When the reaction [C6H6N]* + HfCl4 → Cl* + [C6H6N]HfCl3 at a full inhibitor layer of aniline (bound by aniline + OH* → C6H6N* + H2O; 4.6 per nm²), less one molecule per cell, on monoclinic HfO2(-111) hydroxylated to 2.3 OH/nm² at terminal sites and 2.3 OH/nm² at bridging sites (1.31 nm² cell, gas at 10 Pa) is calculated with transition-state theory on r²SCAN+rVV10 (remark: not checked against measurements; from a constrained structure, not a true saddle; the top may be a constrained point on the way into the layer; with estimated vibrations), the Arrhenius Ea of the reaction from the adsorbed state at 250 °C is 0.47 eV, the log10(ν / s⁻¹) of the reaction out of the adsorbed state at 250 °C is 13.1, the lg(k/s⁻¹) for the reaction starting from the adsorbed state, 250 °C is 8.6, the log10(k_rev/s⁻¹) at 250 °C is 7.9 and the log10 of the reaction probability at 250 °C is -4.2.

We ran transition-state theory on optB88-vdW//r²SCAN+rVV10 on the reaction [C6H6O3P]* + Ru(tmm)(CO)3 → [C6H6O3P]Ru(tmm)(CO)2* + CO (Ru(tmm)(CO)3 = tricarbonyl(trimethylenemethane)ruthenium) at a full inhibitor layer of phenylphosphonic acid (bound by PhPO3H2 + OH* → PC6H6O3* + H2O; 3.4 per nm²) on non-crystalline SiO2 with 4.1 surface OH groups per square nanometer (1.45 nm² cell, gas at 10 Pa) (remark: not checked against measurements; an unconfirmed saddle; one patch of a glass that a learned potential made; the slab has a lower form; with estimated vibrations) and found that its Arrhenius Ea of the reaction from the adsorbed state at 250 °C is 1.70 eV, its lg(k/s⁻¹) for the reaction starting from the adsorbed state, 250 °C is -4.5, its log10(k_rev/s⁻¹) at 250 °C is 9.5 and its log10 of the reaction probability at 250 °C is -16.0.